Simulation summary

HSE06 gives Bi on Al's site in GaAl3P4 [P-43m] (an ordered alloy) an E_ZPL (hole capture, initial charge 0) of 1.30 eV, a dFC (hole capture, initial charge state 0) of 0.17 eV, a mean energy of the phonons coupled to hole capture by a centre of charge 0 of 40 meV, a lower bound on the HR factor for hole capture at charge 0 of 4.1, a classical barrier for nonradiative hole capture in charge state 0 of 1.95 eV and a vertical emission energy for radiative hole capture by the 0 state of 1.14 eV.

DD-RSH-CAM gives a Mo interstitial (Mo_i) in luzonite-type Ga0.75Al0.25As (ordered alloy) (remark: a lower state may be missing; this method missed its lab check on levels) a zero-phonon line energy E_ZPL for capture of an electron by the defect with charge +1 of 0.95 eV, a reorganization energy for electron capture by the q = +1 defect of 0.15 eV, a ⟨ħω⟩ (e⁻ capture, initial q = +1) of 26 meV, a Huang–Rhys factor S (lower bound, electron capture, q = +1) of 5.7, a classical nonradiative multiphonon (NMP) barrier for electron capture in charge state +1 of 1.09 eV and a vertical emission energy for radiative electron capture by the +1 state of 0.81 eV.

r2SCAN with HSE06 band edges gives vanadium (V, which isn't a vacancy) on In's site in InAlP2 [P-4m2] (remark: this method missed its lab check on levels) an E_ZPL (hole capture, initial charge -1) of 1.79 eV, a dFC (hole capture, initial charge state -1) of 0.13 eV and a free-to-bound emission linewidth at 300 K (hole capture in charge state -1) of 0.20 eV.

r2SCAN with HSE06 band edges gives Nb replacing Al (Nb_Al) in ordered Ga0.75Al0.25P [#215] (ordered alloy) a zero-phonon line energy E_ZPL for capture of an electron by the defect with charge +1 of 1.58 eV, a reorganization energy for electron capture by the q = +1 defect of 0.11 eV and a PL band width W(300 K) for electron capture by the +1 state of 0.18 eV.

HSE06 predicts that Re replacing Al (Re_Al) in ordered Ga0.875Al0.125As [#216] (ordered alloy) has a zero-phonon line energy E_ZPL for capture of an electron by the defect with charge +1 of 1.18 eV, a reorganization energy for electron capture by the q = +1 defect of 0.07 eV, a vertical emission energy for radiative electron capture by the +1 state of 1.11 eV and a PL band width W(300 K) for electron capture by the +1 state of 0.14 eV.